Calculated properties

MgRhSn₂ in #14, (011)-oriented surface / DFT-r2SCAN / work function 4.31 eV
FeSi in #12, (010)-oriented surface / DFT-r2SCAN / work function 4.97 eV
YPt₂Sn in #194, (101̄3)-oriented surface / DFT-r2SCAN / work function 3.86 eV
CoIr2Pt2Al4 in I4/mmm, (001) surface / DFT-r2SCAN / work function 5.34 eV